CaCuBi (space group Pnma)
functional: PET-OMat-S (machine-learned potential)
bulk modulus: 48 GPa

Ca2Cu2Cr2TeS5 (space group Pm)
functional: PET-OMat-S (machine-learned potential)
bulk modulus: 59 GPa

Y4Au3Zn (space group P4/mmm)
functional: HSE06
bulk modulus: 81 GPa

MgSnPBi (space group I212121)
functional: PET-OMat-S (machine-learned potential)
bulk modulus: 38 GPa

HgClI (space group P21/m)
functional: rev-vdW-DF2
bulk modulus: 11 GPa

Ce2ZnNiN (space group P4/mmm)
functional: MACE-MPA-0 (machine-learned potential)
bulk modulus: 87 GPa

Al4N2PSb (space group Amm2)
functional: PET-MAD-S 1.6 (machine-learned potential)
remark: doubtful: it relaxed to a cell whose proportions differ from the given one's by over 8%
bulk modulus: 102 GPa

IrSnTe4 (space group P2/m)
functional: r2SCAN+D3(BJ)
bulk modulus: 52 GPa